We ran r2SCANh on Rb2SnO3 (Cmcm) and found that its calculated direct band gap is 3.85 eV, its mass per unit volume is 4.92 g/cm3 and its energy relative to competing phases is -41 meV/atom.